DFT results

We ran r2SCAN+rVV10 on I41/amd Sn(110) on P63/mcm Hf5Si3(10-10) and found that its work of separation is 2.75 J/m², its smallest cross-interface atomic separation is 2.68 Å and its contact potential is 0.718 eV. We ran r2SCAN+rVV10 on B1 ErAs(100) grown on trigonal Ta₂C(0001) and found that its work of separation is 2.75 J/m², its smallest cross-interface atomic separation is 2.64 Å and its contact potential is -0.970 eV.